DFT results

[SOGGA] PbRuTeO6 in P312, +1% biaxial strain in the (0001) plane: total magnetic moment per atom = 0.22 μB per atom
[r²SCAN] Ba4PI4Br in C2/m, -0.8% biaxial strain in the (100) plane: mean atomic volume = 45.9 Å3/atom